Formula	Space group	System	lab value	Method	Remark	Result
Pb$_3$Si$_3$N$_8$	P$\bar{6}$	-	-	PET-OMat-S (machine-learned potential)	-	lowest optical phonon at the zone centre (negative if imaginary) -156.5 cm⁻¹
delafossite ScCuO$_2$	R$\bar{3}$m	shear strain of +2.25% between the [11$\bar{2}$0] and [1$\bar{1}$00] directions	-	r2SCAN+D3(BJ)	-	lowest optical phonon at the zone centre (negative if imaginary) 137.4 cm⁻¹; mean electronic relative permittivity 5.540; long-wavelength refractive index (mean over directions) 2.354
CoNiAl$_2$	Cmmm	ε$_{biax}$ = +1% in the (001) plane	-	MEAM (force field)	doubtful: it relaxed to a cell whose proportions differ from the given one's by over 8%	energy relative to the unstrained cell 1.459 meV/atom; mean in-plane stress, positive in tension 1.835 GPa
InLiO	P4/mmm	-	-	DFT-PBEsol	-	density of states within about 0.4 eV of the Fermi level 0.156 states/eV per atom
Cs$_3$NiCl$_5$	I4/mcm	-	-	DFT-PBEsol	-	formation energy -1.5 eV per atom
ordered SnSe$_{1.2}$Te$_{0.8}$	P3m1	-	-	DFT-r2SCAN	doubtful: it includes the strain energy of another functional's geometry	formation energy -0.3 eV per atom
CrNiAs2Se6	C2	-	-	DFT (LDA)	-	magnetic moment 0.2 μB per atom
L12 Cu$_3$Au	Pm$\bar{3}$m	-	Debye temperature = 285 K (ordered L1_2, calorimetric)	EAM (force field)	-	longitudinal speed of sound in a polycrystal 3.351 km/s; transverse speed of sound in a polycrystal 1.413 km/s; elastic Debye temperature 201.3 K
VAsBr	-	sheet	-	MS2	-	calculated band gap 0.4 eV
Fe$_6$Co$_5$Ni	Pmmm	uniaxial strain ε = +0.8% along [010]	-	MACE-MPA-0 (machine-learned potential)	-	volume 12 Å³ per atom
GaAlPAs	P3m1	ε$_{biax}$ = -1% in the (0001) plane	-	DFT-PBEsol	-	lattice constant a 3.886 Å; lattice constant c 12.96 Å; density 3.970 g/cm³; mean distance to the nearest neighbour 2.384 Å; shortest distance from Ga to its first shell of neighbours 2.363 Å; longest distance from Ga to its first shell of neighbours 2.447 Å
PtPdSe$_2$S$_2$	P2$_1$/c	(001) in-plane biaxial strain of +1.6%, no out-of-plane cell relaxation	-	DFT (LDA)	-	hole mass (harmonic mean over directions) 0.713 m_e
CsNaHI	P4mm	-	-	WC	-	volume 36 Å³ per atom
Ga$_7$AlN$_2$As$_6$	R3	-	-	DFT-PBE	doubtful: it includes the strain energy of another functional's geometry	formation energy -0.1 eV per atom
BaSrTi2O6	Fm-3m	at 7.5 GPa	-	rigid-ion Morse (force field)	-	volume 12 Å³ per atom
SnReSe2Te2	Pm	at 4.5 GPa	-	DFT-PBEsol	-	density of states within about 0.2 eV of the Fermi level 0.430 states/eV per atom
Rh$_2$InGe$_3$	Fmm2	-	-	WC	-	density of states within about 0.2 eV of the Fermi level 0.455 states/eV per atom
HfMn3Fe3Ge6	P2	+2% uniaxial strain along [100], other dimensions held	-	DFT-PBEsol	-	mean distance to the nearest neighbour 2.495 Å; shortest distance from Ge to its first shell of neighbours 2.459 Å; longest distance from Ge to its first shell of neighbours 2.721 Å
lanthanum scandate	P3m1	-	LaScO3 (perovskite, Pnma): density = 5.786 g/cm³ (from unit-cell volume)	DFT-r2SCAN	-	lattice constant a 3.697 Å; lattice constant c 5.866 Å; density 5.544 g/cm³; mean distance to the nearest neighbour 2.195 Å; shortest distance from La to its first shell of neighbours 2.351 Å; longest distance from La to its first shell of neighbours 2.480 Å
nickel(II) oxide	-	two-dimensional crystal, in-plane uniaxial ε = +2.4%, ⊥ shortest lattice translation, other dimensions kept constant	-	PET-OMat-S (machine-learned potential)	-	energy relative to the unstrained cell 4.395 meV/atom; uniaxial stress, positive in tension 1.645 N/m
Be$_2$YN$_2$Cl	P$\bar{6}$m2	-	-	DFT-PBE	-	electron effective mass 1.06 electron masses
InGa3Se3S	P3m1	-	-	HSE06@PBE	-	calculated smallest direct gap 1.404 eV
La$_2$FeScO$_6$	R$\bar{3}$	+3% [0001] uniaxial strain, lateral dimensions fixed	-	WC	-	magnetic moment 0.5 μB per atom
GeSi$_2$	Cm	uniaxial strain ε = -1% along [100]	-	Tersoff (force field)	-	energy relative to the unstrained cell 0.917 meV/atom; uniaxial stress, positive in tension -1.393 GPa